formula  space group  case  functional  remark  result
ScBCO  -  sheet  HSE06  doubtful  CBM depth below vacuum 3.7 eV
orthorhombic ordered Sn0.5Ge0.5  No. 69  under biaxial strain of +4.5% in the (001) plane  PBE  -  DOS near EF (about ±0.2 eV) 0.543 states/eV per atom; ⟨vF⟩ 8.135 10⁵ m/s; E_strain 24.29 meV/atom; average in-plane stress (σxx + σyy)/2 (tensile > 0) 2.525 GPa